DD-PBE0 on HSE06 geometries gives Si on C's site next to Si on C's site in 4H-SiC (P63mc) (4H polytype, charge +1, spin 1/2, on the hexagonal site of C and the hexagonal site of C, about Cs symmetry, nucleus: Si with 2 C at 1.81 Å and 2 Si at 2.17 Å, 2.17 Å from the atom with the most spin) (remark: the isotropic part lacks core polarization) an isotropic ²⁹Si hyperfine coupling a of -20.5 MHz and an axial ²⁹Si hyperfine coupling b (A∥ = a + 2b) of -23.2 MHz.
PBEsol on HSE06 geometries predicts that Si on the N site next to Mg incorporated on the Si sublattice in beta-silicon nitride (charge 0, spin 1/2, on the N site with 3 Si at a mean 1.73 Å, about Cs symmetry, nucleus: Si with 3 N at 1.75 to 1.76 Å, with the most spin) (remark: the isotropic part lacks core polarization) has an isotropic ²⁹Si hyperfine coupling a of -589 MHz and an axial ²⁹Si hyperfine coupling b (A∥ = a + 2b) of -29.6 MHz.
HSE06 predicts that a substitutional In dopant next to a substitutional C dopant in diamond cubic silicon (charge 0, spin 1/2, about Cs symmetry, nucleus: Si with 3 Si at 2.33 to 2.35 Å and 1 In at 2.56 Å, 4.05 Å from the atom with the most spin) (remark: the cell is far too small for this state; the isotropic part lacks core polarization) has an isotropic ²⁹Si hyperfine coupling a of 5.45 MHz and an axial ²⁹Si hyperfine coupling b (A∥ = a + 2b) of -1.74 MHz.